Computed values

| Compound | Space group | Functional | Result |
|---|---|---|---|
| CaB4S7 | Pmn2_1 | r²SCAN | single-axis rms displacement u_rms (Ca, 298 K) 0.149 Å; single-axis rms displacement u_rms (B, 298 K) 0.078 Å; single-axis rms displacement u_rms (S, 298 K) 0.078 Å |
| MnMgB2O5 | P-1 | r²SCAN+U | single-axis rms displacement u_rms (Mg, 298 K) 0.075 Å; single-axis rms displacement u_rms (Mn, 298 K) 0.082 Å; single-axis rms displacement u_rms (B, 298 K) 0.074 Å; single-axis rms displacement u_rms (O, 298 K) 0.087 Å |
| Pt3Co | Pm-3m | r²SCAN | single-axis rms displacement u_rms (Co, 298 K) 0.072 Å; single-axis rms displacement u_rms (Pt, 298 K) 0.063 Å |
| Ir2MgO6 | P4_2/mnm | r²SCAN | single-axis rms displacement u_rms (Mg, 298 K) 0.065 Å; single-axis rms displacement u_rms (Ir, 298 K) 0.047 Å; single-axis rms displacement u_rms (O, 298 K) 0.068 Å |
| Hf3GeO8 | I-42m | r²SCAN | single-axis rms displacement u_rms (Hf, 298 K) 0.062 Å; single-axis rms displacement u_rms (Ge, 298 K) 0.060 Å; single-axis rms displacement u_rms (O, 298 K) 0.078 Å |
| ZnCd4S5 | R3m | r²SCAN | single-axis rms displacement u_rms (Cd, 298 K) 0.134 Å; single-axis rms displacement u_rms (Zn, 298 K) 0.122 Å; single-axis rms displacement u_rms (S, 298 K) 0.117 Å |
| Ba2SiO2S2 | P2_1/m | r²SCAN | single-axis rms displacement u_rms (Ba, 298 K) 0.101 Å; single-axis rms displacement u_rms (Si, 298 K) 0.088 Å; single-axis rms displacement u_rms (O, 298 K) 0.112 Å; single-axis rms displacement u_rms (S, 298 K) 0.107 Å |
| Cu2Al6O17B4 | Cm | r²SCAN | single-axis rms displacement u_rms (Cu, 298 K) 0.110 Å; single-axis rms displacement u_rms (Al, 298 K) 0.063 Å; single-axis rms displacement u_rms (B, 298 K) 0.069 Å; single-axis rms displacement u_rms (O, 298 K) 0.076 Å |
| AlAsO4 | P3121 | r²SCAN | single-axis rms displacement u_rms (Al, 298 K) 0.097 Å; single-axis rms displacement u_rms (As, 298 K) 0.094 Å; single-axis rms displacement u_rms (O, 298 K) 0.124 Å |
| aluminum vanadate | C2/m | r²SCAN | single-axis rms displacement u_rms (Al, 298 K) 0.060 Å; single-axis rms displacement u_rms (V, 298 K) 0.056 Å; single-axis rms displacement u_rms (O, 298 K) 0.076 Å |
| chalcopyrite silver gallium telluride | - | r²SCAN+rVV10 | single-axis rms displacement u_rms (Ag, 298 K) 0.171 Å; single-axis rms displacement u_rms (Ga, 298 K) 0.123 Å; single-axis rms displacement u_rms (Te, 298 K) 0.125 Å |
| Ru2Fe2Sr8O13 | C2/m | r²SCAN+U | single-axis rms displacement u_rms (Sr, 298 K) 0.079 Å; single-axis rms displacement u_rms (Fe, 298 K) 0.066 Å; single-axis rms displacement u_rms (Ru, 298 K) 0.065 Å; single-axis rms displacement u_rms (O, 298 K) 0.089 Å |
| Co3YO6 | C2/m | r²SCAN+U | single-axis rms displacement u_rms (Y, 298 K) 0.068 Å; single-axis rms displacement u_rms (Co, 298 K) 0.050 Å; single-axis rms displacement u_rms (O, 298 K) 0.063 Å |
| NaKCsSb | P-3m1 | r²SCAN+rVV10 | single-axis rms displacement u_rms (Cs, 298 K) 0.170 Å; single-axis rms displacement u_rms (K, 298 K) 0.173 Å; single-axis rms displacement u_rms (Na, 298 K) 0.178 Å; single-axis rms displacement u_rms (Sb, 298 K) 0.137 Å |
| Sc2YN3 | Immm | r²SCAN | single-axis rms displacement u_rms (Y, 298 K) 0.054 Å; single-axis rms displacement u_rms (Sc, 298 K) 0.063 Å; single-axis rms displacement u_rms (N, 298 K) 0.068 Å |
| SnGe2Si | I-42d | r²SCAN | single-axis rms displacement u_rms (Sn, 298 K) 0.092 Å; single-axis rms displacement u_rms (Ge, 298 K) 0.089 Å; single-axis rms displacement u_rms (Si, 298 K) 0.087 Å |
| CuBa2PO | P2_1/m | r²SCAN | single-axis rms displacement u_rms (Ba, 298 K) 0.100 Å; single-axis rms displacement u_rms (Cu, 298 K) 0.101 Å; single-axis rms displacement u_rms (P, 298 K) 0.097 Å; single-axis rms displacement u_rms (O, 298 K) 0.112 Å |
| KInSe2O6 | Pnma | r²SCAN | single-axis rms displacement u_rms (K, 298 K) 0.123 Å; single-axis rms displacement u_rms (In, 298 K) 0.089 Å; single-axis rms displacement u_rms (Se, 298 K) 0.097 Å; single-axis rms displacement u_rms (O, 298 K) 0.123 Å |
| dicobalt boride | I4/mcm | r²SCAN | single-axis rms displacement u_rms (Co, 298 K) 0.058 Å; single-axis rms displacement u_rms (B, 298 K) 0.077 Å |
| lithium hexafluorostannate | P4_2/mnm | r²SCAN | single-axis rms displacement u_rms (Li, 298 K) 0.126 Å; single-axis rms displacement u_rms (Sn, 298 K) 0.082 Å; single-axis rms displacement u_rms (F, 298 K) 0.113 Å |
| BiSr4AsO | I4mm | r²SCAN+rVV10 | single-axis rms displacement u_rms (Sr, 298 K) 0.112 Å; single-axis rms displacement u_rms (Bi, 298 K) 0.098 Å; single-axis rms displacement u_rms (As, 298 K) 0.102 Å; single-axis rms displacement u_rms (O, 298 K) 0.097 Å |
| chromium(II) bromide | C2/m | r²SCAN+U+rVV10 | single-axis rms displacement u_rms (Cr, 298 K) 0.142 Å; single-axis rms displacement u_rms (Br, 298 K) 0.138 Å |
| PdBaO2 | Cmcm | r²SCAN | single-axis rms displacement u_rms (Ba, 298 K) 0.091 Å; single-axis rms displacement u_rms (Pd, 298 K) 0.082 Å; single-axis rms displacement u_rms (O, 298 K) 0.102 Å |
| Ca2Hf7O16 | R-3 | r²SCAN | single-axis rms displacement u_rms (Ca, 298 K) 0.083 Å; single-axis rms displacement u_rms (Hf, 298 K) 0.054 Å; single-axis rms displacement u_rms (O, 298 K) 0.074 Å |
| strontium magnesium pyrophosphate | P2_1/c | r²SCAN | single-axis rms displacement u_rms (Sr, 298 K) 0.089 Å; single-axis rms displacement u_rms (Mg, 298 K) 0.083 Å; single-axis rms displacement u_rms (P, 298 K) 0.072 Å; single-axis rms displacement u_rms (O, 298 K) 0.097 Å |
| pyrochlore Ru2Cd2O7 | - | r²SCAN | single-axis rms displacement u_rms (Cd, 298 K) 0.089 Å; single-axis rms displacement u_rms (Ru, 298 K) 0.054 Å; single-axis rms displacement u_rms (O, 298 K) 0.086 Å |
| La5B4N9 | Pbcm | r²SCAN | single-axis rms displacement u_rms (La, 298 K) 0.071 Å; single-axis rms displacement u_rms (B, 298 K) 0.069 Å; single-axis rms displacement u_rms (N, 298 K) 0.087 Å |
| Li2MnSnS4 | Pna21 | r²SCAN | single-axis rms displacement u_rms (Li, 298 K) 0.149 Å; single-axis rms displacement u_rms (Mn, 298 K) 0.123 Å; single-axis rms displacement u_rms (Sn, 298 K) 0.108 Å; single-axis rms displacement u_rms (S, 298 K) 0.119 Å |
| Bi2Cs3 | C2/c | r²SCAN+rVV10 | single-axis rms displacement u_rms (Cs, 298 K) 0.195 Å; single-axis rms displacement u_rms (Bi, 298 K) 0.178 Å |
| cubic Mn7CaO12 | - | r²SCAN+U | single-axis rms displacement u_rms (Ca, 298 K) 0.094 Å; single-axis rms displacement u_rms (Mn, 298 K) 0.071 Å; single-axis rms displacement u_rms (O, 298 K) 0.083 Å |
| Mg2B25 | P-4n2 | r²SCAN | single-axis rms displacement u_rms (Mg, 298 K) 0.084 Å; single-axis rms displacement u_rms (B, 298 K) 0.058 Å |
| cobalt distannide | I4/mcm | r²SCAN | single-axis rms displacement u_rms (Co, 298 K) 0.086 Å; single-axis rms displacement u_rms (Sn, 298 K) 0.079 Å |